DFT results

r²SCAN run on monoclinic V4Mg2O9 [C2/c] finished: max. atomic moment = 1.19 μB, saturation magnetisation μ_0M_s = 0.47 T, absolute value of the spin polarization at EF = 100 %, energy of the lowest non-ferromagnetic order relative to the ferromagnetic state = 19 meV per magnetic atom